Calculated properties

formula  space group  case  theory  remark  result
wurtzite gallium mononitride  -  oxygen-on-nitrogen substitution next to a boron-on-gallium substitution, charge +1, Cs symmetry, local vibrational mode: the 4th highest of 10, in a phonon gap  r2SCAN  its lab check passed, but had no case like this  harmonic vibrational frequency 524 cm^-1; ω_harm (¹⁶O→¹⁸O at defect O) 507 cm^-1
cubic zinc telluride  -  phosphorus-on-tellurium substitution next to a chlorine-on-tellurium substitution, charge 0, Cs symmetry, local vibrational mode: the 7th highest of 9, mostly of atoms other than the defect's P and Cl, in a phonon gap  r2SCAN  its lab check passed, but had no case like this  harmonic vibrational frequency 148 cm^-1
β-Si₃N₄(0001) with NH₂ and NH coverages of 6.0 and 6.0 nm⁻²  -  band of the antisymmetric N-H stretch of weakly hydrogen-bonded NH2 bonded to Si (5 modes per cell) at the reacting site before the step N-MoF5* + N2H4 → N-MoF4(NHNH2)* + HF (earlier: MoF6 binds at N-H and loses F as HF; one surface proton had also moved), A_cell = 1.5 nm²  r²SCAN+rVV10  such values missed their lab check in r2SCAN+rVV10  intensity-weighted band center in the harmonic approximation 3608 cm^-1; harmonic band position after H → D exchange 2658 cm^-1
zinc-blende indium monophosphide  F4̄3m  interstitial hydrogen atom next to a phosphorus-on-indium antisite defect, charge +1, C3v symmetry, local vibrational mode: the highest of 9 found about its light atoms, mainly a stretch of P-H  RPBE at r²SCAN's lattice  further local modes may be missing  harmonic frequency calculated in the 64-atom host supercell with one k-point 2232 cm^-1